r2SCAN+U gives NaV4O8 (C2/m) (element: Na) a mean binding energy of the Na of 2.59 eV, a mean voltage for removing all the Na of 2.59 V, a swelling with the Na, against the emptied crystal of 2.5 %, an energy above rivals with all the Na removed of -13 meV per atom and a largest strain on taking out all its Na of 1.8 %.